DFT results

## C8H18Cl2N6O4Pt (space group P-1)
DFT-HSE06 results
theoretical band gap: 4.56 eV

## LiSr3FeO6 (space group R-3c)
r2SCAN+U shifted to the HSE06 gap results
refractive index at 589 nm (across c): 2.37
refractive index at 589 nm (along c): 2.41

## CeTeCl (space group Pnma, #62)
r2SCAN+rVV10 results
shear modulus: 31.2 GPa
Young's modulus: 80.2 GPa
Poisson ratio: 0.29
density: 6.09 g/cm³
hydrostatic bulk modulus: 62.2 GPa
universal anisotropy index: 0.26

## Ba2RhO3F (space group P4/nmm, #129)
DFT-r2SCAN results
bulk modulus: 97 GPa

## La2RuGa2 (space group C2/m)
DFT-r2SCAN results
reflectance (450 nm): 53 %
reflectance (550 nm): 54 %
reflectance (633 nm): 55 %
reflectance (650 nm): 55 %

## CsFe2S3 (space group Cmcm, #63)
DFT-r2SCAN results
mean field temperature: 1910 K
Curie Weiss temperature: -1530 K
magnon bandwidth: 286 meV
fastest magnon speed: 96 km/s

## platinum (space group P6_3/mmc, #194)
DFT-r2SCAN results
plasma frequency: 7.01 eV
rms Fermi velocity: 4.04 ×10⁵ m/s
resistivity times mean free path: 4.67 ×10⁻¹⁶ Ω m²
lowest plasma frequency: 4.84 eV
highest plasma frequency: 7.87 eV
resistivity times mean free path along best axis: 3.76 ×10⁻¹⁶ Ω m²
lab value: Pt (Fm-3m): plasma energy 6.6 eV (300 K, infrared Drude fit)

## ScZr2Rh (space group I4/mmm)
DFT-r2SCAN results
reflectance (450 nm): 50 %
reflectance (550 nm): 55 %
reflectance (633 nm): 59 %
reflectance (650 nm): 59 %

## ScCuAl4 (space group Cmcm, #63)
DFT-r2SCAN results
formation energy: -0.34 eV/atom

## Sc3AlO6 (space group R-3)
DFT-r2SCAN results
mean electron effective mass: 3.40 m_e

## Y2Zr (space group I4/mmm, #139)
DFT-r2SCAN results
bulk modulus: 40 GPa

## MoRh4Pt4 (space group I4/mmm, #139)
DFT-r2SCAN results
field gradient Vzz (Mo): -2.56 ×10²¹ V/m²
field gradient's asymmetry (Mo): 0.00
quadrupole coupling size (Mo): 1.36 MHz
highest NQR line (Mo): 0.409 MHz

## BiSiF7 (space group P2_1, #4)
DFT-r2SCAN results
electrons per atom (filled shells, Bi 6s): 1.9
band centre from the valence band top (filled shells, Bi 6s): -6.47 eV
electrons per atom (filled shells, Bi 6p): 0.9
band centre from the valence band top (filled shells, Bi 6p): -4.02 eV
electrons per atom (filled shells, Si 3p): 0.6
band centre from the valence band top (filled shells, Si 3p): -4.63 eV

## K4GdNp3O12 (space group C2/m, #12)
r2SCAN+U results
electrons per atom (filled shells, Np 6d): 1.6
band centre from the valence band top (filled shells, Np 6d): -3.86 eV
electrons per atom (filled shells, Np 5f): 3.6
band centre from the valence band top (filled shells, Np 5f): -2.07 eV
electrons per atom (filled shells, O 2p): 4.7
band centre from the valence band top (filled shells, O 2p): -2.85 eV

## DyCoC (space group P4_2/mmc, #131)
DFT-r2SCAN results
bulk modulus: 139 GPa

## KAgPtF6 (space group P-31c)
DFT-r2SCAN results
electrons per atom (filled shells, K 3p): 6.0
band centre from the valence band top (filled shells, K 3p): -11.04 eV
electrons per atom (filled shells, Ag 4d): 9.9
band centre from the valence band top (filled shells, Ag 4d): -0.84 eV
electrons per atom (filled shells, Pt 5d): 7.4
band centre from the valence band top (filled shells, Pt 5d): -3.42 eV